Calculated properties

[PBE0] TiSnF6 [Fm-3m]: average volume per atom = 20 Å3/atom
[r2SCAN] CaPd2Cu [#139], (101) slab: specific surface energy = 1.0 J/m²
[r2SCAN] Sr6P3N [P21/c], (010) surface: specific surface energy = 0.6 J/m²
[r2SCAN] LiSr17Cu18P18 [P3m1], (11-21) surface (remark: perhaps lowered by a distortion): specific surface energy = 1.0 J/m²
[HSE06] CaY2Se4 [#10]: computed E_g^dir = 1.98 eV
[r2SCAN+rVV10] Li6MgGa2 [#164]: area-weighted mean surface energy from the Wulff construction = 0.76 J/m², dominant facet family's share of the equilibrium crystal shape (ECS) area = 25 %, equilibrium morphology flatness = 1.04, elongation of the equilibrium morphology = 1, degree of sphericity of the equilibrium crystal habit = 0.96, 5 nm particle formation energy = -0.096 eV/atom
[r2SCAN+rVV10] AcAgBi2 [#129]: crystal density = 10.42 g/cc, formation energy with respect to competing phases = -35 meV atom⁻¹, cohesive energy E_c = 3.70 eV/atom, DOS at E_F = 0.29 per eV per atom
[r2SCAN+rVV10] CrAu4 [#87], (301) slab: specific surface energy = 1.5 J/m²
[r2SCAN] VCrAlC [#164], neutral carbon vacancy, C-rich: E_form = 0.9 eV
[r2SCAN] K2CdO2 [Pbcn], (211) surface: specific surface energy = 0.5 J/m²
[r2SCAN] Ca4AuZn3 [#123]: average volume per atom = 24 Å3/atom
[r2SCAN+rVV10] LaNi3B [#74]: shear modulus = 52 GPa, E = 138 GPa
[r2SCAN+rVV10] AgC2N3 [P3121]: computed band-gap energy = 3.5 eV
[HSE06] La17Sc6WO36 [P1] (remark: the magnetic order is undecided): largest site-resolved magnetic moment = 1.47 μ_B, saturation magnetization = 0.04 T
[HSE06+D3] Na2CdSnS4 [I-4]: average volume per atom = 25 Å3/atom
[r2SCAN+rVV10] ordered MgSn0.5Ge0.5N2 [#31]: compression modulus = 150 GPa